{"formula": "[Mg(H₂PO₄)(H₂O)₅]+ in aqueous media", "case": "octahedral, singlet, ligand bound by 1 phosphoryl O, protonated at phosphoryl O ×2; ligand, in any protonation state: phosphate", "xc": "ωB97M-V/SMD//B3LYP-D4 with no outer waters", "intrinsic atomic orbital charge on Mg [e]": 1.66, "intrinsic atomic orbital charge on the H2PO4 ligand [e]": -0.83, "mean intrinsic atomic orbital charge per water ligand [e]": 0.03, "intrinsic atomic orbital charge on the most positive H [e]": 0.437}